First-principles data

I41/amd HfSiO4(110) on Fm-3m MgO(100)
functional: r²SCAN+rVV10 with HSE06 band edges
valence band discontinuity ΔEv (positive if higher in HfSiO4): -1.86 eV
conduction band discontinuity ΔEc (positive if higher in HfSiO4): -1.26 eV

Ge(111)/cubic C(111) junction, coincidence cell 2
functional: r²SCAN+rVV10 with HSE06 band edges
valence band discontinuity ΔEv (positive if higher in Ge): 1.70 eV
conduction band discontinuity ΔEc (positive if higher in Ge): -2.93 eV

SrO(100)/tetragonal ZrO2(001) junction
functional: r²SCAN+rVV10 with HSE06 band edges
valence band discontinuity ΔEv (positive if higher in SrO): 2.10 eV
conduction band discontinuity ΔEc (positive if higher in SrO): 1.18 eV

Cu2SiS3(010)/GeS(001) junction
functional: r²SCAN+rVV10 with HSE06 band edges
valence band discontinuity ΔEv (positive if higher in Cu2SiS3): -0.688 eV
conduction band discontinuity ΔEc (positive if higher in Cu2SiS3): 0.130 eV